Simulation summary

Within TASK, C8H12O4 in P-1 (remark: doubtful) is found to have a hole mass (harmonic mean over directions) of 2.608 m_e.
NaAgTlPO4 in I-4 was studied in WC, where its hole mass (harmonic mean over directions) equals 2.012 m_e.
BaCdAsF in P4/nmm was studied in r2SCAN, where its hole mass (harmonic mean over directions) equals 0.424 m_e.
Within HSE06, B8 BaO (-2% equibiaxial strain in (10-10)) (remark: doubtful: two programs disagree under PBEsol) is found to have a hole mass (harmonic mean over directions) of 0.914 m_e.
MgCd2Hg2S5 in R3m (pressurized to 4 GPa) was studied in revTPSS, where its hole mass (harmonic mean over directions) equals 0.257 m_e.
NiCdF6 in R-3 was studied in rMS-RPBEl, where its hole mass (harmonic mean over directions) equals 4.969 m_e.
ordered Zn0.5Cd0.5Te in P-4m2 (uniaxial ε_[110] = +3%, ε⊥ = 0) was studied in r2SCAN-L, where its hole mass (harmonic mean over directions) equals 0.223 m_e.
Mg5ZnSSe5 in R3 was studied in LDA, where its hole mass (harmonic mean over directions) equals 0.494 m_e, its shear modulus (Hill average) equals 16.06 GPa, its Young's modulus (Hill average) equals 43.94 GPa, its elastic constant C11 equals 79.74 GPa and its elastic constant C12 equals 48.53 GPa.